Within an optimally tuned hybrid with spin-orbit coupling, Al$_{2}$B$_{2}$O$_{7}$Pb (space group R32) is found to have a calculated band gap of 7.16 eV.
Within r²SCAN, Na$_{8}$Sn (space group I4/mmm) is found to have an E$_{form}$ of -0.07 eV atom⁻¹.
O$_{13}$P$_{2}$V$_{4}$ (space group P1) was studied in r²SCAN+U, where its mean free path at which the normalized cumulative κ$_{ph}$ reaches 0.5 at 300 K in r²SCAN+U BTE calculations equals 31.3 nm, its four-phonon contribution to the total scattering rate of heat-carrying phonons at 300 K (BTE, r2SCAN+U) equals 5.5 % and its relative increase in r²SCAN+U κ$_{ph}$ at T = 300 K with isotope scattering switched off equals 0.08 %.
Within r²SCAN, CrAl3 (space group I4/mmm) is found to have a calculated band gap of 0.00 eV.
Within r²SCAN, Hf$_{2}$S (space group P6$_{3}$/mmc) is found to have an RMS Fermi velocity v$_{F}$,rms of 4.22 10⁵ m/s, a plasma frequency ω$_{p}$ along a of 2.98 eV, an intraband plasma frequency for b-axis polarisation of 2.98 eV and a plasma frequency for light polarized along c of 3.02 eV.
CuPS (space group Pnma) was studied in rev-vdW-DF2, where its E$_{form}$ equals -0.26 eV atom⁻¹.
LiMg$_{6}$ (space group R-3) was studied in anisotropic Eliashberg theory in r²SCAN, where its r2SCAN superconducting critical temperature from the anisotropic Eliashberg equations with any spin–orbit coupling (SOC) correction applied equals 0.0 K.
CuGe$_{4}$Hf$_{2}$(010) (space group Cmcm) was studied in LDA, where its electron work function equals 4.53 eV.
Ni$_{5}$TaZn$_{2}$ (space group I4/mmm) was studied in GGA-PBEsol, where its D$_{calc}$ equals 10.74 g/cm3, its decomposition energy ΔE$_{d}$ (compound minus competing phases) equals -9 meV per atom and its N(E$_{F}$) equals 0.35 per eV per atom.
Bi$_{3}$InS$_{6}$ (space group R3m) was studied in r²SCAN+rVV10, where its E$_{form}$ equals -0.50 eV atom⁻¹.
TlIn3Se4 (space group I422) was studied in HSE, where its calculated band gap equals 0.62 eV.
The (01-12) surface of Al2Hf5N3 (space group R-3m) was studied in r²SCAN, where its E$_{surf}$ equals 1.77 J m-2.